Calculated properties

At the r²SCAN+rVV10 level, a surface O atom (bonded to Al, and to Al of the adsorbate; 0.1 Å below the adsorbate-free surface's top heavy atom) beside intact adsorbed AlCl3 on (OH + H)/AlN(10-10) (one Al-OH bond per top Al, one N-H bond per top N) (coverage 1.08 × 10¹⁴ cm⁻²) (remark: the surface is metastable, as it has a lower form; a bond of the surface opens) shows an O–Al bond length of 1.69 angstrom and an O(surface)-Al(adsorbate) bond distance of 1.70 angstrom.